First-principles data

At the SCAN+rVV10 level, a gallium substitutional on iron (15-fold site) in xifengite (Fe5Si3) (1/20 substitution) shows a density of states within about 0.4 eV of the Fermi level of 0.614 states/eV per atom, a spin polarisation near the Fermi level of -53.88 % and a largest spin moment on one atom of 2.293 μB. According to r2SCAN+SOC, La12AlSn3 (space group P4/mmm) has a density of states within about 0.4 eV of the Fermi level of 1.155 states/eV per atom. At the r2SCAN+D3(BJ) level, CaMg6Cu6 (space group C2/m) shows a density of states within about 0.4 eV of the Fermi level of 0.391 states/eV per atom. At the r2SCAN level, a nickel substitutional on rhodium in HfRh2Ga (space group I4/mmm) (1/16 substitution) shows a density of states within about 0.4 eV of the Fermi level of 0.317 states/eV per atom. At the r2SCAN level, an aluminum substitutional on cobalt (16-fold site) in FeCo2 (space group R3m) (1/16 substitution) shows a density of states within about 0.4 eV of the Fermi level of 0.771 states/eV per atom, a spin polarisation near the Fermi level of -64.36 %, a net spin moment of the cell of 49.48 μB and a largest spin moment on one atom of 3.130 μB. At the HLE17 level, Ga substituting for Ge (site 2 of 3) in Ca2Cu3AlGe4 (space group P-4m2) (25% Ga) shows a density of states within about 0.4 eV of the Fermi level of 0.298 states/eV per atom. At the PBEsol level, a neutral carbon interstitial defect in SrW4O12 (space group Im-3m) (34-atom supercell) (remark: doubtful: the cell's symmetry or starting geometry may have kept it from a lower structure) shows a density of states within about 0.4 eV of the Fermi level of 0.351 states/eV per atom. According to r2SCAN, a gadolinium substitutional on cadmium in CdO (space group Fm-3m) (1/16 substitution) has a density of states within about 0.4 eV of the Fermi level of 0.038 states/eV per atom, a spin polarisation near the Fermi level of -0.02 %, a net spin moment of the cell of 6.998 μB and a largest spin moment on one atom of 6.857 μB. At the HSE12s level, Sr4Cu4Si7Ge (space group Cm) shows a density of states within about 0.4 eV of the Fermi level of 0.279 states/eV per atom. At the r2SCAN level, a neutral chromium-on-indium antisite defect (6-fold site) in CrIn2Se4 (space group Imma) (28-atom supercell) shows a density of states within about 0.4 eV of the Fermi level of 0.311 states/eV per atom, a spin polarisation near the Fermi level of 52.71 %, a net spin moment of the cell of 18.11 μB and a largest spin moment on one atom of 3.508 μB. According to rev-vdW-DF2, Hf3Pd2Al3 (space group P-62m) has a density of states within about 0.4 eV of the Fermi level of 0.577 states/eV per atom. According to r2SCAN, a vanadium substitutional on titanium (site 1 of 2) in TiAl3 (space group I4/mmm) (25% V doping) has a density of states within about 0.4 eV of the Fermi level of 0.379 states/eV per atom.